Computed values

A (110)-oriented surface of cubic Cs4AuI3 [Im-3m, No. 229] (against: Si) was studied in r²SCAN+rVV10, where its E_vac − E_VBM (semilocal DFT) equals 4.83 eV and its depth of the conduction band minimum below the vacuum level in semilocal DFT equals 1.48 eV.

A (1-11)-oriented surface of triclinic La4Bi2O9 [P1, No. 1] was studied in r2SCAN meta-GGA, where its E_surf equals 0.53 J/m^2.

Within r2SCAN meta-GGA, orthorhombic CaGaSiN3 [Pmc21, No. 26] is found to have a theoretical electronic band gap of 3.49 eV.

Within r²SCAN+rVV10, monoclinic RbRa27In24OSe19 [Cm, No. 8] is found to have a volumetric mass density of 6.65 g/cm3, a ΔE vs. competing phases of 28 meV per atom, an E_coh of 3.72 eV per atom and a DOS at the Fermi level of 0.11 per eV per atom.

cubic CaMgNiH4 [P213, No. 198] was studied in r2SCAN meta-GGA, where its shear modulus equals 33 GPa and its Young's modulus of elasticity equals 81 GPa.

orthorhombic Ca5La2O8 [Immm, No. 71] was studied in r2SCAN meta-GGA, where its formation energy per atom equals -3.18 eV per atom.

Within r²SCAN+rVV10, the V_In^0 defect in monoclinic MgHgIn4Se8 [Pm, No. 6] (at the In-rich extreme) is found to have a defect formation enthalpy ΔH_f of 3.21 eV.

Within r2SCAN meta-GGA, trigonal Bi2Re3O12 [P-3m1, No. 164] (remark: the magnetic order is undecided) is found to have a net spin moment of 0.18 μB per atom.